- tetragonal Pd6PtFe7 (#123), (001)-plane biaxial strain: +1.5%: SevenNet-l3i5 (machine-learned potential) energy relative to the unstrained cell 2.531 meV/atom, mean in-plane stress, positive in tension 1.914 GPa
- trigonal AlGa4InAs6 (#156), uniaxially strained by -0.5% along [0001]: DFT (PBEsol) energy relative to the unstrained cell 0.266 meV/atom, uniaxial stress, positive in tension -0.670 GPa
- MgZn3O4 (P-43m), -3% uniaxial strain along [001]: rigid-ion Morse (force field) energy relative to the unstrained cell 1.172 meV/atom, uniaxial stress, positive in tension -0.965 GPa
- defect chalcopyrite cadmium indium selenide, biaxially strained by +3.6% in the (100) plane, cell otherwise fixed: DFT (PBE) energy relative to the unstrained cell 10.88 meV/atom, mean in-plane stress, positive in tension 1.718 GPa
- tetragonal Cu3Ni2 (#139), under uniaxial strain of +3% in the [110] direction, other dimensions fixed: MEAM (force field) energy relative to the unstrained cell 6.325 meV/atom, uniaxial stress, positive in tension 5.759 GPa
- tetragonal PbTiO3 (P4mm), +1.6% uniaxial strain along [001], other dimensions held: DFT (PBE) energy relative to the unstrained cell 0.214 meV/atom, uniaxial stress, positive in tension 0.712 GPa
- Zn3Ga (Immm), +2% biaxial strain in the (001) plane, other dimensions held: MACE-MPA-0 (machine-learned potential) energy relative to the unstrained cell 5.042 meV/atom, mean in-plane stress, positive in tension 2.310 GPa
- GaAlAsSb (P3m1), +1.6% biaxial strain in the (0001) plane, other dimensions held: DFT (PBE) energy relative to the unstrained cell 5.516 meV/atom, mean in-plane stress, positive in tension 2.059 GPa
- Li2AgAuPd2O4 (Pmm2), -1% biaxial strain in the (100) plane: PET-OMat-S (machine-learned potential) energy relative to the unstrained cell 1.163 meV/atom, mean in-plane stress, positive in tension -1.432 GPa
- monoclinic Ni4SiGe3 (#6), uniaxially strained by +2% along [010]: DFT (PBEsol) (remark: doubtful) energy relative to the unstrained cell 1.279 meV/atom
- molybdenum ditelluride, sheet, uniaxially strained by +3% along a shortest lattice vector: DFT-LDA energy relative to the unstrained cell 4.074 meV/atom, uniaxial stress, positive in tension 1.468 N/m
- orthorhombic NbBiLi2O6 (#38), uniaxially strained by -1.5% along [010]: DFT (PBE) energy relative to the unstrained cell 0.792 meV/atom, uniaxial stress, positive in tension -0.990 GPa
- BiSbSe2Te (R3m), -1.2% biaxial strain in the (0001) plane: PET-OMAD-S+D3(BJ) (machine-learned potential) energy relative to the unstrained cell 1.676 meV/atom, mean in-plane stress, positive in tension -0.782 GPa
- zinc blende ZnSe, (111)-plane biaxial strain: -1%: Stillinger-Weber (force field) energy relative to the unstrained cell 1.553 meV/atom, mean in-plane stress, positive in tension -1.098 GPa
- WZ indium arsenide, (0001)-plane biaxial strain: +1%: DFT (r2SCAN) energy relative to the unstrained cell 2.047 meV/atom, mean in-plane stress, positive in tension 1.212 GPa
- monoclinic Fe3P2O10 (#12), uniaxially strained by +1% along [100]: MACE-MPA-0 (machine-learned potential) energy relative to the unstrained cell 0.459 meV/atom, uniaxial stress, positive in tension 1.228 GPa